Computed values

Q: What does r2SCAN+rVV10 give for an antipolar Pbca ZrO2 (010) slab in vacuum (6 cation layers) (indexed on a 10.1 × 5.3 × 5.1 Å cell, with 2 H2O taken up on each face per 51 Å² cell) (remark: not checked against measurements; sensitive to the arrangement of H; the k-mesh can miss a band edge)?
A: The E_vac − E_CBM(bulk) averaged over both faces is 2.86 eV.

Q: What does one-shot HSE06 on r2SCAN+rVV10 orbitals and geometries give for a freestanding anatase (I41/amd) TiO2 (110) slab with 12 cation layers (bare) (remark: not checked against measurements; one-shot gaps come out too wide in this compound; the k-mesh can miss a band edge)?
A: The E_vac − E_CBM(bulk) averaged over both faces is 3.92 eV.

Task: estimate the one-shot HSE06 on r2SCAN+rVV10 orbitals and geometries result for a free-standing (100) film of 5 cation layers cut from tetragonal (P42/nmc) Hf0.5Zr0.5O2 (indexed on a 3.6 × 3.6 × 5.2 Å cell, Hf and Zr in alternate planes, bare) (remark: not checked against measurements; the k-mesh can miss a band edge).
Answer: E_vac − E_CBM(bulk) averaged over both faces 0.90 eV

Task: estimate the one-shot HSE06 on r2SCAN+rVV10 orbitals and geometries result for a free-standing (001) film of 3 cation layers cut from polar orthorhombic (Pca21) HfO2 (polar axis c, with 1 × (OH⁻ added on the positive face and H⁺ added on the negative face) per 26 Å² cell) (remark: not checked against measurements; sensitive to the arrangement of H; the k-mesh can miss a band edge).
Answer: E_vac − E_CBM(bulk) at the positive polar face 1.47 eV and electron affinity from the bulk CBM at the negative polar surface 1.71 eV

Q: What does HSE06 on r2SCAN+rVV10 geometries give for a free-standing (110) film of 7 cation layers cut from cubic (fluorite, Fm-3m) CeO2 (bare) (remark: not checked against measurements; the k-mesh can miss a band edge)?
A: The E_vac − E_CBM(bulk) averaged over both faces is 2.62 eV.

Task: estimate the one-shot HSE06 on r2SCAN+rVV10 orbitals and geometries result for a substrate-free alpha-Al2O3 film (R-3c corundum) with (0001) orientation and 8 layers of cations (indexed on a 4.8 × 4.8 × 13.0 Å cell, with 3 H2O taken up on each face per 20 Å² cell) (remark: not checked against measurements; sensitive to the arrangement of H; the k-mesh can miss a band edge).
Answer: E_vac − E_CBM(bulk) averaged over both faces -1.62 eV

Task: estimate the one-shot HSE06 on r2SCAN+rVV10 orbitals and geometries result for a substrate-free film of 6 cation layers cut parallel to (10-10) from a wurtzite-type AlN crystal (P63mc) (at +2% biaxial strain, bare) (remark: not checked against measurements; the k-mesh can miss a band edge).
Answer: E_vac − E_CBM(bulk) averaged over both faces 1.59 eV

Task: estimate the one-shot HSE06 on r2SCAN+rVV10 orbitals and geometries result for a free-standing (100) film of 3 cation layers cut from body-centred tetragonal (P42/mnm) GaN (indexed on a 5.5 × 5.5 × 3.2 Å cell, bare) (remark: not checked against measurements; the k-mesh can miss a band edge).
Answer: E_vac − E_CBM(bulk) averaged over both faces 3.29 eV

Q: What does one-shot HSE06 on r2SCAN+rVV10 orbitals and geometries give for a free-standing (101) film of 6 cation layers cut from rutile (P42/mnm) SnO2 (with 1 × (O replaced by 2 Cl) on each face per 27 Å² cell) (remark: not checked against measurements; a one-shot gap may be too wide; the k-mesh can miss a band edge)?
A: The E_vac − E_CBM(bulk) averaged over both faces is 6.46 eV.